Calculated properties

* c-silicon, O–Pt defect pair (O_i–Pt_Si), charge -1, spin 1/2, about Cs symmetry, nucleus: Si with 1 Pt at 2.29 Å and 3 Si at 2.32 to 2.40 Å, 2.29 Å from the atom with the most spin: HSE06 (remark: sensitive to the k-mesh; rough, as it's sensitive to the k-mesh; the isotropic part lacks core polarization) isotropic ²⁹Si hyperfine coupling a 21.1 MHz, axial ²⁹Si hyperfine coupling b (A∥ = a + 2b) -0.40 MHz